According to MEAM (force field), a (010)-oriented surface of orthorhombic MnFe3 (space group Cmmm) (3.9 Å film) has a surface energy γ of 2.14 J/m^2.